{"formula": "β-Si₃N₄(0001) slab capped with 6.0 NH₂/nm² and 6.0 NH/nm²", "case": "etch step (*N)2(*NH)SnF + HF(g) → (*N)2SnF2···*NH2 (HF adding across the Sn-N back bond (to *NH); Sn in place of the reacting Si atom), periodic slab with a lateral area of 1.50 nm²", "xc": "HSE06-D3(BJ)//r2SCAN+rVV10", "remark": "not checked against measurements", "ΔE_ads prior to reaction (< 0 when bound) [eV]": -0.72, "E_rxn (product minus isolated reactants) [eV]": -1.06}
{"formula": "loss of one Cl atom from adsorbed AlH₂Cl to the Ru(0001) surface, leaving AlH₂* and Cl*", "xc": "optB88-vdW//rev-vdW-DF2", "remark": "the same calculation in rev-vdW-DF2 missed its lab check; the saddle is mainly another motion than the bond's breaking", "forward barrier E_a,fwd, referenced to the adsorbed reactant [eV]": 0.66, "apparent activation energy relative to the gas-phase reactant [eV]": -2.78}
{"formula": "rock-salt LuS", "lab value": "a = 5.35 Å (cubic)", "xc": "PBEsol", "unit cell dimension a [angstrom]": 5.308}
{"formula": "reaction Mo((CH3)3CNH)(NH)* + H* → Mo(NH)* + (CH3)3CNH2* on Mo/N-terminated β-Mo2N(001)", "xc": "rev-vdW-DF2", "remark": "this method missed its lab check; only an estimate, as no saddle converged", "activation barrier from reactants adsorbed at infinite separation [eV]": 2.27}
{"formula": "N on O's site in amorphous InGaZnO4", "case": "at an O site originally bonded to Zn at 1.92 Å, Zn at 1.95 Å, In at 2.09 Å, Zn at 2.22 Å", "xc": "HSE06 (relaxed in HSE06)", "remark": "a learned potential made the glass; not checked against measurements, and a related check on crystals missed; one site in one model", "effective correlation energy U [eV]": 0.40}
{"formula": "Pd₂Mo₃N", "sg": "P4₁32", "case": "geometry optimized at the r²SCAN level", "xc": "LAK + Boltzmann transport with a constant mean free path", "remark": "the same calculation in r2SCAN missed its lab check; the mean Hall coefficient's sign depends on the scattering that is assumed", "ordinary R_H at 295 K (low-field limit, negative if electron-like) [×10⁻¹⁰ m³/C]": 5.86}
{"formula": "wurtzite BeO", "sg": "P6₃mc", "case": "Mg_Be defect, neutral, defect concentration 1 × 10²⁰ cm⁻³", "xc": "HSE06 (partly with r2SCAN force constants) + T-matrix and Boltzmann transport", "remark": "the same calculation in r2SCAN missed its lab check", "300 K lattice thermal conductivity k_⊥c [W/m·K]": 209, "lattice thermal conductivity along the c axis at 300 K [W/m·K]": 215}
{"formula": "thermal ALD process for MoSi₂ with Mo(C₆H₆)₂ as the first precursor and Si₂H₆ as the second reactant on Si-terminated tetragonal MoSi₂(112)", "case": "doses: 10 Pa for 2 s then 100 Pa for 10 s, with 5 s purges", "xc": "a mean-field microkinetic model on optB88-vdW//rev-vdW-DF2 (worse than guessing on published processes)", "remark": "this model missed its lab check; the model has no sink for the precursor's carbon, so any that stays limits growth; saturation is unsure, as dense layers rebuild the surface", "bottom of the ALD process temperature window, scan of 50–400 °C [°C]": 375}
{"formula": "a Si dangling bond (backed by three Si) near the interface of ZrO2/SiO2 on Si(001)", "case": "0.7 Å into the Si from interface 4, the lower (001) face of Si against SiO2", "xc": "HISS", "remark": "one site in one model; the same calculation in HSE06 failed its lab check", "(+1/0) charge transition level above the Si VBM [eV]": 0.02, "(0/-1) charge transition level above the Si VBM [eV]": 1.12}
{"formula": "a-HfO₂ on a-InGa₃Zn₂O₈", "case": "added N atom (bonded to 2 Ga at 1.91 Å and 1 In at 2.17 Å; 6.4 Å into the amorphous InGa3Zn2O8 from the interface) at an O vacancy with added N (charge 0; spin moment 1 μB; 6.4 Å into the amorphous InGa3Zn2O8 from the interface) in a stack", "xc": "HSE06", "remark": "one small model of the interface", "ground-state intrinsic atomic orbital (IAO) charge on the nitrogen atom [e]": -0.62}
{"formula": "the transition state of the gas-phase protolysis CoCp2 + HCl → CoCpCl + CpH", "case": "doublet path", "xc": "ωB97X-D3(BJ)", "magnitude of the imaginary wavenumber [1/cm]": 55, "net Hirshfeld charge on the first reactant moiety [e]": 0.59, "net spin population on the first reactant fragment": 0.98}
{"formula": "O-site vacancy in 5:1 Ga:Zn amorphous oxide (cation atomic ratio)", "case": "realization no. 2 of the 174-atom cell", "xc": "HISS + transition-state theory with r2SCAN prefactors", "remark": "a learned potential made the glass; not checked against measurements", "activation energy for defect diffusion (charge +2, 100–400 °C) [eV]": 2.06, "Arrhenius pre-exponential of the diffusivity as log10(D_0 in cm²/s), q = +2, T = 100–400 °C": -0.1}
{"formula": "Cu", "sg": "Fm-3m", "case": "substitutional Al-S pair (both on Cu sites), supercell with 108 lattice sites", "xc": "RPBE on rescaled r2SCAN geometries", "remark": "the same calculation in r2SCAN missed its lab check on indium's pairs in Cu and Ag", "maximum binding energy among the configurations examined (attraction positive) [eV]": 0.025}
{"formula": "the aqueous half-reaction [VOF2(OH)(H2O)2] + H⁺ + e⁻ ⇌ [VOF2(H2O)3]", "xc": "ωB97M-V/C-PCM//B3LYP-D4 with no outer waters", "remark": "the same calculation in ωB97M-V/SMD missed its lab check", "E⁰ vs. standard hydrogen electrode [V]": 1.09}
{"formula": "zinc-blende AlP", "sg": "F-43m", "case": "S_P defect, q = +1, n_def = 1 × 10²⁰ cm⁻³, no scattering by free carriers", "xc": "r2SCAN + T-matrix and Boltzmann transport", "remark": "this method missed its lab check on dopants that give free carriers; the defect's scattering is probably a little low", "average phonon-defect scattering rate at 1 THz due to force-constant changes only [ns⁻¹]": 0.0028, "average phonon-defect scattering rate at 1.5 THz due to force-constant changes only [ns⁻¹]": 0.016, "average phonon-defect scattering rate at 2 THz due to force-constant changes only [ns⁻¹]": 0.062, "average phonon-defect scattering rate at 3 THz due to force-constant changes only [ns⁻¹]": 0.72, "average phonon-defect scattering rate at 4 THz due to force-constant changes only [ns⁻¹]": 4.0, "average phonon-defect scattering rate at 6 THz due to force-constant changes only [ns⁻¹]": 3.7}
{"formula": "ordered Hf₀.₅Zr₀.₅O₂", "sg": "Pc", "case": "Al_Hf–v_O center, polar orthorhombic phase, Hf and Zr in alternate (001) planes, charge +2, spin 1/2, on the O site with 2 Hf and 2 Zr at a mean 2.19 Å, about C1 symmetry, nucleus: Hf with 7 O at 2.05 to 2.29 Å, 3.75 Å from the atom with the most spin", "xc": "PBEsol on HSE06 geometries", "remark": "the isotropic part lacks core polarization", "isotropic hyperfine coupling constant of ¹⁷⁷Hf [MHz]": -7.96, "b(¹⁷⁷Hf) in A∥ = a + 2b [MHz]": 0.27}
{"formula": "reaction Al(CH3CH(CH2)CH3)2(N(CH3)2)* → Al(CH3CH(CH2)CH3)2* + N(CH3)2* on Al/Sc-terminated Al3Sc(111)", "xc": "rev-vdW-DF2", "remark": "this method missed its lab check", "forward barrier E_a,fwd, referenced to the adsorbed reactant [eV]": 0.63, "apparent activation energy relative to the gas-phase reactant [eV]": -1.37}
{"formula": "H-covered 4H-SiC(11-20)", "case": "reaction SiH2(g) + H* → SiH3* (insertion in a surface bond) at a surface Si atom, 1.07 nm² slab cell", "xc": "HSE06-D3(BJ)//r2SCAN+rVV10", "remark": "not checked against measurements", "barrier height referenced to the adsorbed state [eV]": 0.09, "reverse reaction barrier [eV]": 1.66}
{"formula": "Ni_1 on monolayer WSe₂", "xc": "r2SCAN+rVV10", "distance to the closest Se atom at the energetically most favorable site [angstrom]": 2.21, "height above the topmost atom of the clean surface at the most stable adsorption site [angstrom]": 0.95, "Bader charge at the lowest-energy site [e]": 0.22, "absolute Hirshfeld spin moment of the adatom at its most stable site [Bohr magnetons]": 0.00}
{"formula": "polar orthorhombic (Pca21) ZrO2 with Sc on 6.25% of the cation sites and compensating vacancies on 1.56% of the O sites", "case": "(111) film at 0% biaxial strain, one quasi-random Zr30Sc2O63 cell", "xc": "PBEsol", "remark": "not checked against measurements", "a-axis length [angstrom]": 5.243, "b-axis length [angstrom]": 5.045, "cell length c [angstrom]": 5.089}
{"formula": "monoclinic HfO₂", "case": "Moᵢ defect, q = -3, S = 1/2, approximately C1 symmetry", "xc": "r2SCAN on HSE06 geometries", "remark": "this charge is never the stable one", "spin population summed over all Hf atoms [electrons]": 0.22, "spin population summed over all Mo atoms [electrons]": 0.49, "spin population summed over all O atoms [electrons]": 0.29}
{"formula": "MoO₂Cl₂* → MoOCl₂* + O* on Mo(110) precovered with 8.0 Cl/nm²", "case": "simulation cell of 1.12 nm² in the surface plane", "xc": "rev-vdW-DF2", "remark": "the saddle has no imaginary mode on a rigid slab; the layer rearranges into a higher form than its reference, and a lower one may exist", "transition-state Mo–O bond length for the bond being broken [angstrom]": 2.86, "q_Bader(ads) at the TS [e]": -2.04, "E_ZPE(TS) − E_ZPE(IS) [eV]": -0.01}
{"formula": "H/Si(110) (1 ML, one H on each top Si)", "case": "C atom (in C3H9Si; bonded to 3 H and Si; one of 3 alike) of the adsorbed product of the step Si-H* + SiMe3(NMe2) → Si-SiMe3* + HNMe2, coverage 0.80 × 10¹⁴ cm⁻²", "xc": "r2SCAN on r2SCAN+rVV10 geometries", "remark": "the product may have lower forms", "Bader charge on C in the ground state [e]": -0.72, "net Bader charge of the core-ionized carbon atom, core-hole charge included [e]": -1.41, "screening electrons gained by the adsorbate with the core hole (Bader count, which overstates charge transfer)": 0.45}
{"formula": "electron-impact fragmentation of B(SiH₃)₂ gas into the positive ion B(SiH₃)⁺ and the negative ion SiH₃⁻", "xc": "ωB97M-V//ωB97X-D3(BJ)", "remark": "not checked against measurements", "thermochemical threshold at 0 K [eV]": 10.08}
{"formula": "Cu2O(100) with 5.6 bridging OH per nm² (a model of copper's native oxide)", "case": "inhibitor layer of acetic acid (bound by AcOH + OH* → C2H3O2* + H2O), 1.43 nm² cell", "xc": "r2SCAN+rVV10", "remark": "this method missed its lab check on layers' densities and losses", "ΔE_rxn per added molecule, 0 → 0.7 nm⁻² [eV]": -0.24, "ΔE_rxn per added molecule, 0.7 → 1.4 nm⁻² [eV]": -0.23, "ΔE_rxn per added molecule, 1.4 → 2.1 nm⁻² [eV]": -0.30, "ΔE_rxn per added molecule, 2.1 → 2.8 nm⁻² [eV]": -0.21, "ΔE_rxn per added molecule, 2.8 → 3.5 nm⁻² [eV]": -0.29, "ΔE_rxn per added molecule, 3.5 → 4.2 nm⁻² [eV]": -0.25}
{"formula": "oxygen vacancy near the a-SiO₂/a-InGaZnO₄ interface", "case": "5.9 Å into the amorphous SiO2 from interface 2, total charge 0, reaction: Si-Si + H2O → Si-OH + H-Si", "xc": "r2SCAN", "remark": "one path at one site in one model; not checked against measurements", "initial-state energy relative to the isolated neutral site and gas-phase H₂O [eV]": -0.32, "saddle-point energy relative to the neutral site and H₂O at infinite separation [eV]": 1.55, "energy of the reaction-path end point relative to the neutral site and H₂O at infinite separation [eV]": -0.31}
{"formula": "otherwise clean Ge(001)-(2×1) surface", "case": "reaction Cl* + H* → HCl(g) (recombinative desorption) at neighbouring atoms of two dimers in one row (Ge-Cl and Sn-H), 2.56 nm² slab cell", "xc": "HSE06-D3(BJ)//r2SCAN+rVV10", "remark": "r2SCAN+rVV10 missed its lab check on barriers", "activation energy [eV]": 1.17, "backward barrier from the adsorbed products [eV]": 0.22, "energetic span of the reaction path, desorption included (largest rise from any state to a later one) [eV]": 1.32}
{"formula": "amorphous Ga-Zn-O with Ga:Zn = 1:2", "case": "H atom (neighbours Zn at 1.61 Å (which has 3 O), Zn at 1.75 Å (4 O); nearest O at 2.53 and 2.53 Å) at an O vacancy holding one H (charge 0; as H on metal; the missing O was bonded to 1 Ga and 2 Zn; nearest metals Zn at 1.4 Å, Zn at 2.0 Å, Ga at 2.6 Å, Ga at 3.2 Å and Zn at 3.5 Å)", "xc": "r2SCAN", "remark": "not checked against measurements; a learned potential made the glass; this form is never the stable one in HSE06", "isotropic hyperfine coupling a_iso(¹H) [MHz]": 11.5, "principal ¹H hyperfine coupling constant of least magnitude [MHz]": 10.3, "¹H HFCC (intermediate-magnitude principal component) [MHz]": 10.8, "largest-magnitude principal value of the ¹H hyperfine tensor [MHz]": 13.5}
{"formula": "the aqueous cleavage of the Si-N bond of SiH2(NH2)-NHSiH3 (a cluster model of hydrogen-rich nitride or polysilazane) by water (helped by H3PO4)", "case": "3 further explicit waters, etchant at 1 mol/L, associative path", "xc": "r2SCAN-D4/SMD//B3LYP-D4", "remark": "this method missed its lab check", "free energy of adduct intermediate IM3 with respect to the isolated reactants at 25 °C [kJ/mol]": -26.5, "free energy ΔG of the fourth reaction intermediate referenced to infinitely separated reactants (adduct, 25 °C) [kJ/mol]": -30.7, "free-energy difference at 25 °C (fifth transition state, with Si–O cleavage, minus separated reactants) [kJ/mol]": -12.5, "relative free energy ΔG of the adduct IM5 at 25 °C (separated reactants taken as zero) [kJ/mol]": -40.8, "product-complex free energy at 25 °C, referenced to the free reactants [kJ/mol]": -52.1}
{"formula": "AlN", "case": "Cl_N defect, charge -1, spin 1/2, about Cs symmetry, nucleus: Al with 3 N at 1.88 to 1.97 Å and 1 Cl at 2.36 Å, 2.94 Å from the atom with the most spin, mean of 2 alike", "xc": "r2SCAN on HSE06 geometries", "remark": "the isotropic part lacks core polarization", "isotropic component of the aluminum-27 hyperfine interaction [MHz]": 199, "axial part b of the aluminum-27 hyperfine interaction (A∥ = A_iso + 2b) [MHz]": 17.8}
{"formula": "adsorbed manganese cluster of 2 atoms on single-layer MoS₂", "case": "best structure from the search, no reaction with the substrate", "xc": "PBEsol", "remark": "the same calculation in r2SCAN+rVV10 missed its lab check; rests on an intact structure that is metastable against reacting with the surface", "average adatom–adatom binding energy per atom of the cluster, isolated-adatom reference (positive = attractive) [eV]": 0.67, "detachment energy of one atom to an isolated adatom [eV]": 1.34, "binding energy per atom relative to free atoms (positive = bound) [eV]": 2.05}
{"formula": "non-crystalline WO₃ bearing 4.1 surface OH per nm² to mimic the native oxide of W metal in comparison with non-crystalline SiO₂ bearing 4.1 surface OH per nm²", "case": "initial uptake of bis(acetylacetonato)dicarbonylruthenium with no inhibitor, under 10 Pa of precursor", "xc": "transition-state theory on r2SCAN+rVV10 (no better than guessing on published processes)", "remark": "this method missed its lab check on sticking probabilities; first steps on ideal surfaces, not a film's selectivity; one patch of a glass that a learned potential made; the limits are for a further step that takes 1 s or no time; the slab has a lower form; this approach missed its lab check on selectivity; uptake on SiO2 is rough; uptake on oxidised W may be too high", "lower limit of the base-10 logarithm of the rate of uptake on oxidised W relative to that on SiO₂ at 150 °C": 2.0, "upper end of the estimated range of log10 of the oxidized W to SiO₂ uptake rate ratio at 150 °C": 7.0}